Simulation summary

Crystal  Case  Theory  d(Cd–C) [Å]
gaseous CdMe⁺  singlet, cation of: methylcadmium  ωB97X-D3(BJ)  2.141
gaseous CdMe  name: methylcadmium  ωB97X-D3(BJ)  2.223